Computed values

SiO2 on GaN(1-100), Ga atom (bonded to 1 O at 1.79 Å and 3 N at 1.92 to 1.95 Å; 1.9 Å from the defect's centre; 0.8 Å into the GaN from the interface) at an N dangling bond (backed by three Ga) (charge 0; spin moment 1 μB; 1.0 Å into the GaN from the interface) in a stack by HSE06 (remark: one small model of the interface) => intrinsic-atomic-orbital (IAO) charge of Ga (ground state) 0.97 e